Computed values

With GGA-PBE, we obtain for GeHf2O6 [C222] a cell volume per atom of 22.2 Å³/atom.
With PET-OMat-S (machine-learned potential), we obtain for LiMnAs [P4/nmm] (+2% uniaxial deformation along [110]) a cell volume per atom of 15.1 Å³/atom.